Ba2Fe3O8 [I222, #23], transition: Néel by HSE06 fit to orders → mean-field Néel temperature by the fit to orders in HSE06 1271 K, Curie-Weiss temperature by the fit to orders in HSE06 -1478 K, magnon bandwidth by the fit to orders in HSE06 150 meV, magnon speed by the fit to orders in HSE06 41.2 km/s